Simulation summary

At the rev-vdW-DF2 level, a single adsorbed nitrogen atom on bare (0001)-oriented theta-TaN terminated by its tantalum plane shows a height above the topmost atom of the clean surface at the saddle point of the lowest-barrier hop of 1.21 Å.